Relaxed structures from a DFT study of interstitial O near the interface of amorphous HfO2 on amorphous In2O3

They can include metastable forms and reference structures, such as a clean host or a free molecule. Learned potentials proposed many of the starting structures, and made any amorphous part.

A periodic cell (Hf40In52O159, charge +2), relaxed in r2SCAN:
251
Lattice="11 0 0 0 11 0 0 0 26.2338" pbc="T T T"
O 10.891 9.489 0.004
Hf 7.732 8.142 0.206
O 5.855 9.478 0.248
Hf 5.582 5.486 0.33
O 9.538 7.16 0.273
O 0.012 4.575 0.393
In 1.84 5.683 0.514
O 3.902 6.466 0.535
In 9.842 0.232 0.636
O 1.069 0.826 0.572
O 7.739 0.885 0.747
O 2.725 3.68 0.993
O 2.773 9.63 1.14
In 5.739 0.351 1.384
In 0.764 2.902 1.39
In 4.365 8.305 1.429
O 3.782 1.265 1.584
O 6.497 7.207 1.649
O 8.657 9.35 1.665
O 9.903 1.999 1.885
In 10.697 8.331 1.893
In 7.922 2.87 2.041
O 5.571 4.609 2.106
O 1.461 7.184 2.074
In 2.121 0.15 2.446
O 6.093 2.019 2.646
In 4.178 3.066 2.694
O 0.979 4.783 2.903
O 0.187 10.189 3.046
O 8.226 4.72 3.057
O 5.595 10.148 3.202
O 1.369 1.974 3.278
In 7.464 9.17 3.323
O 4.239 7.495 3.408
In 6.463 5.944 3.46
In 10.116 5.37 3.622
In 2.363 6.441 3.801
O 10.011 7.489 3.758
In 10.282 1.445 3.905
O 8.24 1.992 4.096
O 3.477 4.511 4.167
O 7.129 7.579 4.511
O 2.646 10.556 4.494
In 6.308 0.944 4.566
O 4.317 1.994 4.644
In 1.559 3.614 4.659
O 10.418 3.442 4.759
In 4.201 9.048 4.855
O 7.843 10.423 4.937
In 0.747 9.584 5.02
O 2.199 8.051 5.285
O 6.375 5.006 5.42
In 8.249 3.594 5.485
O 1.25 5.597 5.56
O 10.683 0.47 5.678
O 9.188 5.502 5.665
In 8.906 7.532 5.675
In 4.764 3.704 5.818
In 3.162 0.868 6.122
O 6.657 2.378 6.219
O 5.055 10.676 6.163
O 1.802 2.567 6.434
O 10.316 8.908 6.479
In 8.94 10.587 6.648
O 4.561 7.903 6.655
In 10.722 4.931 6.983
In 2.578 6.744 7.005
In 5.967 6.329 7.143
O 4.128 5.189 7.235
O 7.511 7.881 7.207
O 9.588 3.112 7.411
In 0.29 1.597 7.517
O 4.169 2.329 7.471
O 1.843 10.903 7.589
In 5.963 1.367 7.884
In 5.677 9.329 7.875
O 1.517 5.031 8.123
O 7.36 10.764 8.09
O 10.014 6.453 8.289
O 10.066 0.125 8.378
In 2.936 3.629 8.53
In 0.291 9.287 8.535
O 7.222 5.168 8.612
O 1.639 7.707 8.617
O 4.678 10.949 9.034
In 8.196 7.172 9.11
O 5.872 7.673 9.155
O 1.469 2.186 9.346
In 8.627 3.495 9.315
In 2.629 0.366 9.571
O 6.576 2.405 9.609
In 0.625 6.045 9.694
O 9.483 8.857 9.694
O 10.38 4.358 9.972
In 8.59 10.821 9.987
O 3.983 4.245 10.185
In 5.977 4.513 10.203
O 1.212 10.068 10.363
O 9.282 1.824 10.617
In 5.548 0.851 10.884
O 6.647 10.042 10.917
In 0.322 2.882 11.065
O 7.812 7.301 11.228
In 5.644 8.051 11.207
O 3.562 1.153 11.317
O 7.774 4.298 11.305
O 0.303 7.135 11.405
O 3.489 7.513 11.351
O 1.611 4.781 11.52
In 1.782 8.613 11.69
O 5.645 5.939 11.773
In 9.553 8.274 11.832
In 3.59 5.413 11.994
O 9.011 10.331 12.061
In 8.265 2.624 12.413
O 6.672 1.278 12.545
O 0.951 1.613 12.723
In 7.577 5.832 12.822
O 10.219 3.679 12.851
In 0.157 5.526 12.936
In 3.041 2.218 13.038
O 4.457 3.684 13.11
O 5.691 8.816 13.236
O 0.128 8.999 13.238
O 2.889 9.762 13.222
In 7.172 10.329 13.217
In 10.53 10.999 13.279
O 9.418 6.771 13.431
O 2.94 8.453 13.713
O 9.255 1.589 13.988
O 7.256 3.725 14.187
O 1.599 3.949 14.223
O 3.936 6.012 14.186
Hf 0.126 2.664 14.583
O 6.475 6.297 14.595
O 3.657 1.153 14.707
O 0.737 6.434 14.741
O 8.744 9.306 14.663
Hf 5.341 4.366 14.817
Hf 4.783 7.943 14.836
O 6.935 0.381 15.147
O 0.444 0.565 15.112
Hf 10.432 8.045 15.077
In 2.285 10.635 15.168
Hf 2.392 5.505 15.522
Hf 7.974 2.266 15.58
O 9.719 3.655 15.641
O 1.294 8.804 15.602
O 4.033 9.74 15.934
O 3.604 3.888 15.951
O 6.339 8.512 15.964
Hf 5.032 0.651 16.19
O 5.945 2.634 16.217
O 9.242 6.517 16.246
O 3.389 7.163 16.367
Hf 7.241 6.849 16.537
Hf 8.124 10.089 16.478
O 9.15 0.872 16.573
O 0.927 2.428 16.595
O 5.778 5.363 16.729
O 10.134 9.381 16.855
Hf 9.448 4.73 17.303
Hf 0.082 0.778 17.401
O 1.731 5.045 17.375
Hf 2.29 8.465 17.391
O 8.085 3.237 17.461
O 6.322 10.763 17.514
O 3.745 1.167 17.637
Hf 2.607 3.118 17.649
O 1.662 10.464 17.598
O 7.956 8.374 17.801
Hf 6.294 3.988 18.019
O 0.683 7.479 18.102
O 7.722 5.612 18.279
O 4.44 3.461 18.541
O 10.64 4.445 18.812
Hf 9.957 8.613 18.813
O 8.56 10.39 18.802
O 1.525 1.624 18.95
O 10.102 1.587 19.031
Hf 6.64 9.666 19.126
O 3.137 9.057 19.162
O 5.885 7.822 19.316
Hf 2.99 0.156 19.355
Hf 1.247 5.812 19.384
O 3.174 6.307 19.547
O 2.172 3.873 19.628
O 9.091 7.213 19.927
O 4.993 10.621 19.948
Hf 0.279 2.915 20.143
O 6.171 4.464 20.094
Hf 7.182 6.401 20.244
O 10.605 9.913 20.188
Hf 8.975 0.608 20.425
Hf 4.145 3.649 20.522
Hf 4.073 7.702 20.484
O 7.237 1.788 20.584
O 0.544 7.409 20.628
O 3.751 1.675 20.727
O 7.253 10.228 21.041
O 0.338 4.896 21.187
O 1.987 10.747 21.205
O 9.621 2.477 21.348
O 8.478 5.119 21.286
Hf 5.668 0.75 21.544
O 5.505 6.687 21.496
Hf 0.899 9.092 21.711
Hf 7.487 3.479 21.831
Hf 9.945 6.519 21.841
O 1.137 2.449 21.989
O 3.238 4.702 21.971
O 7.832 7.573 22.008
O 2.827 8.065 22.022
O 5.407 2.832 22.153
O 9.379 0.101 22.356
O 10.053 8.516 22.62
O 4.286 10.934 22.738
Hf 2.494 1.042 22.834
Hf 8.088 9.547 22.879
Hf 1.361 4.426 23.021
O 6.489 4.787 23.173
O 0.698 6.452 23.198
Hf 10.261 1.766 23.294
Hf 6.505 6.806 23.39
O 6.819 0.317 23.492
O 8.246 2.777 23.519
Hf 4.478 4.383 23.61
O 6.191 8.835 23.629
O 0.841 0.583 23.835
O 3.024 2.811 23.813
O 1.192 9.031 23.805
O 9.26 6.271 23.9
O 10.796 3.636 24.003
O 4.587 6.425 23.96
Hf 2.658 7.309 23.989
O 2.53 5.222 24.511
Hf 5.055 10.297 24.536
Hf 10.502 7.867 24.679
O 8.611 9 24.791
O 3.16 0.413 24.883
O 3.555 8.904 24.91
O 9.377 1.096 25.016
Hf 7.457 1.766 25.101
In 9.422 4.724 25.311
O 6.913 6.548 25.423
O 5.002 3.882 25.51
O 5.51 1.128 25.569
O 1.312 7.381 25.6
Hf 1.805 10.064 25.561
In 3.565 2.238 25.872
O 7.859 3.591 26.183

A periodic cell (Hf40In52O159, charge +2), relaxed in r2SCAN:
251
Lattice="11 0 0 0 11 0 0 0 26.2338" pbc="T T T"
O 10.886 9.495 0.023
Hf 7.721 8.154 0.212
Hf 5.597 5.488 0.332
O 9.525 7.15 0.262
O 5.854 9.482 0.256
O 10.998 4.575 0.428
In 1.836 5.677 0.528
O 3.906 6.461 0.525
In 9.828 0.238 0.625
O 1.074 0.823 0.579
O 7.735 0.891 0.741
O 2.724 3.681 0.997
O 2.777 9.633 1.155
In 5.74 0.353 1.39
In 0.77 2.895 1.401
In 4.362 8.297 1.419
O 3.785 1.268 1.593
O 6.505 7.2 1.646
O 8.669 9.353 1.666
O 9.911 1.986 1.889
In 10.712 8.336 1.905
In 7.934 2.868 2.044
O 5.575 4.607 2.107
O 1.472 7.183 2.079
In 2.135 0.148 2.467
O 6.107 2.018 2.648
In 4.193 3.063 2.703
O 1.011 4.772 2.918
O 8.236 4.713 3.064
O 0.213 10.175 3.08
O 5.611 10.15 3.209
O 1.379 1.964 3.285
In 7.476 9.171 3.321
O 4.261 7.478 3.392
In 6.469 5.939 3.459
In 10.137 5.339 3.608
O 10.001 7.451 3.723
In 2.381 6.428 3.798
In 10.293 1.415 3.907
O 8.259 1.986 4.092
O 3.498 4.501 4.177
O 7.13 7.579 4.504
O 2.692 10.548 4.495
In 6.339 0.941 4.566
O 4.346 1.989 4.646
In 1.581 3.594 4.675
O 10.438 3.419 4.751
In 4.239 9.031 4.843
O 7.881 10.416 4.932
In 0.808 9.591 5.06
O 2.24 8.031 5.277
O 6.413 5 5.416
In 8.287 3.59 5.49
O 1.29 5.572 5.58
In 8.933 7.516 5.625
O 10.703 0.454 5.685
O 9.24 5.49 5.681
In 4.799 3.701 5.819
In 3.209 0.854 6.125
O 6.695 2.38 6.212
O 5.102 10.668 6.159
O 1.83 2.533 6.446
O 10.352 8.867 6.466
O 4.615 7.894 6.631
In 8.974 10.543 6.652
In 10.771 4.922 7.007
In 2.64 6.699 6.988
In 6.016 6.318 7.143
O 4.181 5.176 7.243
O 7.585 7.864 7.185
O 9.645 3.098 7.429
In 0.319 1.556 7.522
O 4.215 2.319 7.453
O 1.871 10.828 7.539
In 5.732 9.32 7.845
In 6.014 1.367 7.873
O 1.564 4.966 8.148
O 7.393 10.749 8.085
O 10.105 0.08 8.377
O 10.088 6.391 8.368
In 2.953 3.544 8.549
In 0.315 9.2 8.524
O 7.283 5.128 8.601
O 1.674 7.641 8.56
O 4.692 10.973 9.006
In 8.25 7.141 9.087
O 5.933 7.641 9.092
In 8.701 3.479 9.337
O 1.506 2.067 9.36
In 2.63 0.209 9.543
O 6.626 2.359 9.611
In 0.743 6.003 9.744
O 9.527 8.826 9.665
O 10.462 4.313 10.033
In 8.641 10.788 9.987
O 4.022 4.176 10.177
In 6.018 4.44 10.166
O 1.232 9.925 10.354
O 9.319 1.79 10.63
In 5.566 0.751 10.848
O 6.68 9.962 10.855
In 0.353 2.776 11.104
In 5.666 8.002 11.135
O 7.915 7.3 11.182
O 3.552 7.457 11.217
O 3.561 1.524 11.291
O 7.816 4.242 11.305
O 0.468 7.129 11.448
O 3.571 0.019 11.635
O 1.678 4.699 11.553
O 5.718 5.902 11.687
In 9.7 8.262 11.782
In 1.973 8.65 11.815
In 3.654 5.427 11.939
O 9.025 10.274 12.048
In 8.267 2.563 12.427
O 6.691 1.183 12.485
In 7.654 5.857 12.707
O 0.957 1.567 12.799
O 10.221 3.66 12.884
In 0.216 5.493 12.931
O 4.483 3.726 13.111
In 2.948 2.393 13.21
O 5.811 8.643 13.186
In 7.161 10.247 13.184
O 0.223 9.015 13.279
O 9.489 6.782 13.397
In 10.346 10.871 13.524
O 3.05 8.966 13.578
O 9.244 1.562 14.035
O 3.933 6.091 14.14
O 7.212 3.44 14.198
O 1.598 3.923 14.229
O 6.672 5.987 14.532
O 3.646 1.022 14.605
Hf 0.095 2.637 14.6
O 8.825 9.381 14.629
Hf 4.466 8.059 14.684
In 2.233 10.452 14.734
Hf 5.413 4.276 14.806
O 0.77 6.404 14.765
O 6.9 0.326 15.133
Hf 10.419 7.951 15.118
O 0.505 0.558 15.191
Hf 2.437 5.499 15.529
Hf 7.936 2.174 15.644
O 9.665 3.591 15.682
O 6.234 8.43 15.687
O 1.123 8.908 15.744
O 3.595 3.836 15.909
O 3.83 9.749 16.07
Hf 4.922 0.626 16.199
O 9.164 6.447 16.2
O 5.894 2.578 16.266
O 3.337 7.194 16.324
Hf 7.137 6.775 16.393
Hf 8.073 10.043 16.469
O 9.178 0.762 16.608
O 0.923 2.507 16.598
O 5.696 5.331 16.701
O 9.905 9.018 16.925
Hf 9.38 4.717 17.308
Hf 0.118 0.866 17.438
O 1.807 5.068 17.395
Hf 2.325 8.597 17.356
O 8.033 3.199 17.509
O 6.281 10.771 17.485
O 3.619 1.127 17.619
O 7.572 8.385 17.64
Hf 2.596 3.135 17.664
Hf 6.252 3.982 18.028
O 1.336 10.364 18.012
O 0.79 7.473 18.112
O 7.652 5.623 18.238
O 4.426 3.4 18.567
O 10.64 4.491 18.778
O 8.569 10.272 18.826
O 10.069 1.615 19.042
O 1.505 1.706 18.961
Hf 10.183 8.646 18.962
Hf 6.598 9.703 19.131
O 3.204 9.076 19.171
Hf 2.931 0.176 19.416
Hf 1.27 5.843 19.354
O 5.843 7.885 19.41
O 2.157 3.911 19.647
O 3.202 6.276 19.616
O 9.046 7.304 19.842
O 4.98 10.74 19.925
Hf 0.245 2.973 20.149
O 6.14 4.501 20.084
Hf 7.158 6.437 20.211
Hf 8.963 0.599 20.436
O 10.555 10.015 20.374
Hf 4.111 3.693 20.536
Hf 4.047 7.714 20.528
O 7.224 1.821 20.587
O 0.471 7.537 20.58
O 3.68 1.722 20.793
O 7.219 10.27 21.055
O 0.314 4.972 21.171
O 1.981 10.764 21.24
O 9.598 2.515 21.349
O 8.465 5.169 21.252
Hf 5.648 0.801 21.546
O 5.501 6.683 21.513
Hf 7.483 3.513 21.82
Hf 9.91 6.577 21.842
Hf 0.889 9.145 21.804
O 1.111 2.511 21.996
O 3.214 4.736 21.996
O 7.833 7.603 21.989
O 5.396 2.875 22.147
O 2.792 8.089 22.057
O 9.303 0.172 22.4
O 10.029 8.559 22.663
O 4.277 10.956 22.743
Hf 2.494 1.097 22.839
Hf 8.061 9.588 22.896
Hf 1.332 4.481 23.015
O 6.489 4.808 23.18
O 0.679 6.512 23.175
Hf 10.246 1.818 23.294
Hf 6.51 6.823 23.382
O 6.798 0.339 23.522
O 8.219 2.802 23.513
Hf 4.471 4.412 23.615
O 6.176 8.852 23.628
O 0.82 0.611 23.797
O 3.026 2.839 23.829
O 9.242 6.297 23.887
O 1.183 9.057 23.863
O 10.77 3.695 24.007
O 4.583 6.449 23.967
Hf 2.653 7.329 24.025
O 2.506 5.247 24.517
Hf 5.047 10.322 24.538
Hf 10.485 7.891 24.699
O 8.594 9.034 24.811
O 3.145 0.436 24.883
O 3.551 8.922 24.938
O 9.38 1.159 25.034
Hf 7.448 1.796 25.104
In 9.412 4.775 25.344
O 6.911 6.565 25.418
O 5.005 3.894 25.508
O 5.5 1.143 25.586
O 1.288 7.366 25.614
Hf 1.809 10.094 25.598
In 3.572 2.253 25.88
O 7.844 3.625 26.196

A periodic cell (Hf40In52O159, charge -1, net moment 1 μB), relaxed in r2SCAN:
251
Lattice="11 0 0 0 11 0 0 0 26.2338" pbc="T T T"
O 10.922 9.519 0.04
Hf 5.421 5.593 0.231
Hf 7.737 8.222 0.225
O 5.887 9.541 0.198
O 9.53 7.191 0.264
O 10.979 4.62 0.424
In 9.844 0.261 0.598
O 1.105 0.87 0.552
O 3.806 6.625 0.607
O 7.748 0.905 0.718
In 1.738 5.799 0.783
O 2.722 3.759 0.98
O 2.85 9.728 1.125
In 5.748 0.423 1.345
In 0.782 2.942 1.388
O 3.797 1.347 1.564
In 4.423 8.422 1.567
O 8.708 9.416 1.666
O 9.93 2.013 1.834
O 6.513 7.428 1.758
In 7.965 2.923 2.004
O 5.544 4.756 2.026
In 10.706 8.448 1.992
O 1.48 7.396 2.223
In 2.162 0.201 2.454
O 6.11 2.123 2.575
In 4.19 3.182 2.647
O 1.037 4.863 2.865
O 8.243 4.783 2.998
O 5.632 10.169 3.094
O 0.233 10.27 3.153
O 1.398 2.016 3.269
In 7.469 9.13 3.306
In 6.493 5.996 3.439
O 4.284 7.561 3.512
In 10.147 5.376 3.603
O 9.865 7.467 3.696
In 10.304 1.415 3.852
In 2.385 6.544 3.889
O 8.271 2.017 4.02
O 3.492 4.61 4.16
O 2.757 10.578 4.44
In 6.363 0.993 4.473
O 4.334 2.115 4.544
O 10.426 3.448 4.637
O 7.1 7.609 4.6
In 1.565 3.681 4.651
O 7.939 10.451 4.837
In 4.325 9.094 4.991
In 0.922 9.726 5.19
O 6.456 5.032 5.376
O 2.314 8.111 5.415
In 8.346 3.583 5.483
O 1.257 5.636 5.598
O 10.689 0.523 5.674
O 9.279 5.493 5.733
In 8.943 7.52 5.666
In 4.827 3.762 5.77
In 3.235 0.968 6.011
O 5.164 10.864 5.98
O 6.706 2.42 6.14
O 1.814 2.617 6.428
O 10.385 8.884 6.429
In 8.999 10.549 6.59
O 4.744 8.025 6.784
In 10.772 4.961 7.138
In 6.066 6.335 7.111
In 2.678 6.715 7.051
O 4.221 5.229 7.184
O 7.652 7.84 7.303
O 1.909 10.899 7.345
O 4.239 2.362 7.386
O 9.656 3.06 7.354
In 0.328 1.535 7.504
In 5.978 1.25 7.689
O 7.455 10.751 7.993
O 1.61 5.012 8.179
In 5.924 9.191 8.212
O 10.222 6.624 8.344
O 10.158 10.976 8.358
In 2.921 3.497 8.495
O 7.351 5.024 8.534
O 1.799 7.658 8.636
In 0.214 8.994 8.565
O 4.682 10.837 8.803
In 8.311 6.979 9.168
O 5.965 7.3 9.178
O 1.467 2.075 9.319
In 8.647 3.345 9.257
In 2.617 0.165 9.4
O 6.614 2.265 9.457
O 10.398 4.372 9.779
In 0.812 6.074 9.811
O 9.48 8.76 9.786
In 8.68 10.726 9.965
O 4.009 4.162 10.101
In 6.008 4.409 10.087
O 1.312 9.824 10.231
O 6.659 9.783 10.412
O 9.36 1.732 10.572
In 5.661 0.644 10.66
O 3.7 1.085 10.971
In 0.296 2.986 11.017
O 7.771 4.089 11.213
In 5.718 7.781 11.202
O 7.901 7.105 11.261
O 3.593 7.337 11.37
O 1.569 4.776 11.48
O 0.467 7.216 11.542
O 5.69 5.668 11.805
In 3.596 5.206 11.946
In 9.601 8.198 11.909
In 2.075 8.673 11.909
O 9.036 10.285 12.098
O 6.738 1.006 12.368
In 8.28 2.448 12.37
O 0.929 1.953 12.735
O 1.906 10.639 12.746
In 3.063 1.649 12.825
O 10.07 3.758 12.813
In 7.669 5.575 12.814
In 0.187 5.544 13.029
In 10.803 0.021 13.127
O 4.215 3.396 13.119
O 5.82 8.738 13.098
In 7.262 10.228 13.367
O 9.404 6.658 13.481
O 10.86 8.959 13.503
O 3.054 8.514 13.848
O 9.289 1.513 13.979
O 7.139 3.536 14.096
O 3.884 5.771 14.152
O 1.314 4.195 14.343
O 6.478 6.199 14.473
Hf 4.715 7.664 14.507
O 3.861 0.812 14.556
Hf 0.074 2.679 14.587
Hf 5.186 4.146 14.742
O 0.742 6.595 14.849
In 2.341 10.266 14.769
O 8.404 9.031 14.873
O 0.59 0.573 15.137
O 6.914 0.37 15.181
Hf 10.273 7.992 15.175
Hf 7.919 2.234 15.574
O 9.581 3.643 15.626
Hf 2.332 5.537 15.59
O 1.102 8.819 15.844
O 3.471 3.794 15.937
O 5.856 8.331 15.974
O 5.854 2.593 16.226
Hf 4.876 0.588 16.275
O 9.148 6.467 16.279
O 3.323 7.187 16.302
Hf 7.083 6.873 16.421
O 3.637 9.915 16.463
O 9.154 0.874 16.576
O 0.822 2.518 16.62
O 5.693 5.309 16.606
Hf 8.082 10.135 16.56
O 10.064 9.374 16.896
Hf 0.107 0.769 17.346
Hf 9.338 4.713 17.303
O 1.718 5.084 17.443
O 7.986 3.207 17.474
Hf 2.437 8.55 17.47
O 6.27 10.729 17.509
O 3.638 1.267 17.69
Hf 2.521 3.124 17.677
O 7.767 8.384 17.734
Hf 6.197 4.006 17.965
O 1.415 10.35 18.011
O 7.582 5.629 18.234
O 0.696 7.509 18.193
O 4.353 3.552 18.549
O 10.57 4.469 18.811
O 8.505 10.358 18.819
Hf 10.026 8.624 18.863
O 10.079 1.551 19.022
O 1.478 1.673 18.955
Hf 6.578 9.65 19.142
O 3.188 9.024 19.322
Hf 2.907 0.161 19.388
Hf 1.195 5.844 19.393
O 5.822 7.832 19.452
O 3.147 6.271 19.617
O 2.102 3.893 19.674
O 9.076 7.196 19.873
O 4.974 10.752 19.881
Hf 0.221 2.936 20.123
O 6.136 4.468 20.085
Hf 7.15 6.393 20.216
O 10.498 9.902 20.32
Hf 8.951 0.597 20.414
Hf 4.081 3.683 20.523
O 7.211 1.79 20.581
Hf 4.038 7.625 20.615
O 0.507 7.45 20.704
O 3.656 1.713 20.784
O 7.189 10.234 21.052
O 0.28 4.941 21.206
O 1.94 10.749 21.231
O 9.578 2.499 21.323
O 8.43 5.146 21.303
Hf 5.625 0.777 21.517
O 5.514 6.614 21.6
Hf 7.454 3.481 21.811
Hf 0.866 9.109 21.795
Hf 9.891 6.556 21.861
O 1.081 2.479 21.999
O 3.212 4.747 21.978
O 7.832 7.612 21.971
O 5.379 2.856 22.137
O 2.789 8.009 22.14
O 9.325 0.14 22.368
O 10.027 8.544 22.684
O 4.27 10.917 22.712
Hf 2.489 1.074 22.82
Hf 8.058 9.572 22.884
Hf 1.314 4.466 23.03
O 6.502 4.75 23.24
Hf 10.248 1.793 23.264
O 0.554 6.437 23.301
Hf 6.631 6.761 23.436
O 6.799 0.302 23.496
O 8.227 2.747 23.473
Hf 4.46 4.413 23.6
O 6.201 8.797 23.647
O 0.827 0.581 23.797
O 3.003 2.837 23.807
O 9.067 6.314 23.892
O 1.181 9.015 23.881
O 10.752 3.664 24.015
Hf 2.67 7.307 24.117
O 4.681 6.404 24.156
O 2.543 5.244 24.459
Hf 5.072 10.305 24.526
Hf 10.487 7.888 24.729
O 3.164 0.446 24.849
O 8.614 9.068 24.815
O 3.564 8.937 24.926
O 9.386 1.115 24.992
Hf 7.461 1.784 25.083
In 9.411 4.789 25.327
O 5.503 1.172 25.534
O 4.96 3.907 25.513
O 6.916 6.587 25.526
Hf 1.832 10.111 25.588
O 1.29 7.354 25.665
In 3.54 2.271 25.863
O 7.898 3.576 26.142

A periodic cell (Hf40In52O159, charge -1, net moment 1 μB), relaxed in r2SCAN:
251
Lattice="11 0 0 0 11 0 0 0 26.2338" pbc="T T T"
O 10.892 9.5 0.025
O 9.525 7.15 0.249
Hf 7.72 8.168 0.201
O 5.859 9.487 0.24
Hf 5.569 5.501 0.32
O 10.998 4.594 0.421
O 3.894 6.485 0.542
In 9.845 0.247 0.606
O 1.085 0.834 0.573
In 1.81 5.723 0.58
O 7.74 0.882 0.735
O 2.726 3.697 0.995
O 2.82 9.668 1.126
In 5.74 0.358 1.379
In 0.775 2.928 1.429
In 4.371 8.313 1.453
O 3.787 1.281 1.588
O 6.514 7.232 1.668
O 8.682 9.344 1.66
O 9.921 1.99 1.865
In 10.717 8.334 1.916
In 7.942 2.867 2.036
O 5.574 4.627 2.098
O 1.495 7.25 2.102
In 2.139 0.148 2.45
O 6.103 2.032 2.625
In 4.186 3.079 2.692
O 1.027 4.753 2.906
O 8.255 4.715 3.043
O 0.213 10.183 3.093
O 5.637 10.126 3.17
O 1.389 1.948 3.292
In 7.494 9.12 3.316
O 4.268 7.468 3.407
In 6.495 5.927 3.46
In 10.161 5.318 3.633
O 9.969 7.428 3.718
In 2.362 6.424 3.798
In 10.296 1.378 3.879
O 8.258 1.951 4.054
O 3.498 4.5 4.183
In 6.356 0.911 4.531
O 7.142 7.555 4.535
O 2.718 10.526 4.462
O 4.354 1.983 4.614
O 10.417 3.379 4.699
In 1.557 3.599 4.684
In 4.263 9.009 4.862
O 7.928 10.394 4.892
In 0.847 9.599 5.077
O 2.262 8.02 5.291
O 6.438 4.971 5.405
In 8.33 3.535 5.493
O 1.246 5.567 5.585
O 10.719 0.451 5.675
O 9.261 5.45 5.718
In 8.96 7.479 5.656
In 4.821 3.676 5.798
In 3.228 0.852 6.082
O 5.145 10.664 6.091
O 6.702 2.35 6.178
O 1.841 2.544 6.448
O 10.38 8.854 6.442
O 4.658 7.868 6.632
In 9.008 10.519 6.629
In 2.643 6.663 6.984
In 10.746 4.923 7.132
In 6.037 6.273 7.147
O 4.191 5.141 7.212
O 7.607 7.834 7.215
O 4.233 2.281 7.435
O 9.63 3.034 7.378
In 0.34 1.516 7.517
O 1.913 10.854 7.47
In 6.009 1.267 7.796
In 5.799 9.236 7.876
O 7.439 10.712 8.026
O 1.59 4.986 8.163
O 10.157 6.567 8.319
O 10.154 0 8.375
In 2.948 3.515 8.502
O 7.298 5.076 8.573
O 1.766 7.639 8.563
In 0.294 9.081 8.559
O 4.737 10.815 8.904
In 8.279 7.086 9.123
O 5.939 7.518 9.102
O 1.495 2.076 9.332
In 8.653 3.383 9.288
In 2.671 0.199 9.477
O 6.635 2.304 9.521
O 10.419 4.35 9.788
In 0.775 6.072 9.771
O 9.536 8.785 9.758
In 8.688 10.733 10.001
O 4.013 4.165 10.126
In 6.011 4.407 10.145
O 1.36 9.837 10.277
O 9.356 1.751 10.587
O 6.769 9.906 10.71
In 5.69 0.683 10.753
O 3.726 1.133 11.047
In 0.34 2.953 10.992
In 5.698 7.907 11.147
O 7.802 4.152 11.248
O 7.877 7.186 11.205
O 3.569 7.395 11.314
O 1.586 4.766 11.468
O 0.46 7.186 11.502
O 5.687 5.776 11.743
In 3.597 5.304 11.927
In 9.611 8.191 11.896
In 2.017 8.663 11.92
O 9.087 10.286 12.117
In 8.308 2.506 12.397
O 6.733 1.125 12.467
O 0.988 1.849 12.708
O 10.197 3.664 12.792
In 7.61 5.693 12.787
O 1.87 10.785 12.778
In 3.164 1.839 12.878
In 0.193 5.522 13.018
O 4.329 3.525 13.1
O 5.861 8.716 13.11
In 7.257 10.254 13.309
In 10.696 10.984 13.269
O 9.399 6.637 13.412
O 0 8.915 13.431
O 3.132 8.729 13.732
O 9.295 1.539 14.002
O 7.183 3.611 14.127
O 3.87 5.866 14.11
O 1.408 4.123 14.296
O 6.428 6.21 14.492
Hf 4.696 7.753 14.534
O 3.829 0.914 14.588
Hf 0.105 2.685 14.624
Hf 5.246 4.255 14.771
O 0.704 6.519 14.837
O 8.577 9.177 14.807
In 2.339 10.362 14.816
O 6.908 0.4 15.177
O 0.558 0.614 15.156
Hf 10.422 8.08 15.222
Hf 7.923 2.26 15.581
O 9.629 3.681 15.615
Hf 2.341 5.553 15.56
O 1.174 8.919 15.796
O 3.511 3.851 15.935
O 5.978 8.422 15.907
O 5.877 2.646 16.236
O 3.355 7.216 16.249
Hf 4.906 0.629 16.279
O 9.157 6.538 16.264
Hf 7.108 6.91 16.442
O 3.709 9.937 16.422
Hf 8.088 10.15 16.541
O 9.133 0.913 16.598
O 0.841 2.529 16.636
O 5.705 5.366 16.65
O 10.039 9.458 16.96
Hf 9.367 4.769 17.278
Hf 0.084 0.787 17.387
O 1.729 5.114 17.423
Hf 2.368 8.6 17.359
O 8.016 3.265 17.457
O 6.283 10.782 17.526
O 3.644 1.292 17.689
Hf 2.538 3.155 17.676
O 7.776 8.415 17.745
Hf 6.22 4.033 17.979
O 1.426 10.411 18.03
O 0.665 7.521 18.131
O 7.612 5.66 18.24
O 4.368 3.575 18.554
O 10.577 4.504 18.799
Hf 10.012 8.663 18.866
O 8.488 10.393 18.856
O 10.065 1.587 19.045
O 1.472 1.716 18.968
Hf 6.576 9.688 19.144
O 3.154 9.05 19.262
Hf 2.894 0.183 19.375
Hf 1.195 5.878 19.362
O 5.821 7.858 19.399
O 3.15 6.268 19.618
O 2.101 3.927 19.667
O 9.057 7.237 19.891
O 4.953 10.756 19.897
Hf 0.216 2.972 20.127
O 6.145 4.489 20.087
Hf 7.146 6.425 20.203
O 10.498 9.951 20.319
Hf 8.94 0.626 20.436
Hf 4.074 3.729 20.524
Hf 4.021 7.685 20.535
O 7.199 1.821 20.599
O 0.49 7.487 20.647
O 3.667 1.751 20.777
O 7.163 10.266 21.078
O 0.271 4.966 21.199
O 1.94 10.788 21.234
O 9.569 2.531 21.345
O 8.423 5.173 21.301
Hf 5.599 0.814 21.507
O 5.495 6.655 21.531
Hf 7.445 3.515 21.825
Hf 9.893 6.575 21.839
Hf 0.863 9.138 21.76
O 1.078 2.51 22.003
O 3.189 4.758 22.007
O 7.811 7.632 21.989
O 5.365 2.89 22.149
O 2.788 8.077 22.076
O 9.31 0.165 22.392
O 10.021 8.562 22.662
O 4.269 10.961 22.734
Hf 2.467 1.095 22.83
Hf 8.047 9.59 22.891
Hf 1.306 4.484 23.025
O 6.476 4.789 23.227
O 0.638 6.496 23.232
Hf 10.232 1.827 23.281
Hf 6.521 6.808 23.378
O 8.201 2.782 23.505
O 6.8 0.326 23.55
Hf 4.449 4.414 23.619
O 6.174 8.837 23.651
O 0.808 0.626 23.813
O 3.002 2.841 23.829
O 1.173 9.063 23.841
O 9.186 6.314 23.89
O 10.741 3.698 24.014
O 4.588 6.444 23.998
Hf 2.648 7.326 24.028
O 2.495 5.25 24.522
Hf 5.048 10.324 24.531
Hf 10.486 7.894 24.688
O 8.601 9.05 24.812
O 3.141 0.436 24.869
O 3.551 8.926 24.916
O 9.377 1.158 25.024
Hf 7.443 1.786 25.098
In 9.401 4.801 25.353
O 6.903 6.57 25.436
O 4.98 3.898 25.517
O 5.489 1.153 25.585
O 1.299 7.404 25.623
Hf 1.812 10.082 25.584
In 3.546 2.251 25.878
O 7.846 3.62 26.19
